Task: estimate the HSE12s result for trigonal AuAg2SnBi (space group P3m1) (lattice parameters set to AuIn2SnBi values).
Answer: DOS within ~0.2 eV of EF 0.334 states/eV per atom

Q: What does HSE06 hybrid DFT give for Pb2Lu2O5 (space group P4/mmm)?
A: The enthalpy of formation is -2.17 eV per atom.